First-principles data

Task: estimate the GGA-PBEsol result for BiAsPI (P3m1) (at 0.5 GPa).
Answer: ΔV/V0 -1.123 %

Task: estimate the GGA-PBE result for WTiO4 (Cmmm).
Answer: formation enthalpy -2.39 eV atom⁻¹

Q: What does HSE06@PBE give for Ga2SeS (P3m1) (-3% (0001) biaxial strain)?
A: The calculated band gap is 2.24 eV.

Q: What does PBE+U give for VFe3P4O16 (Pm)?
A: The V/N is 12.0 A^3/atom.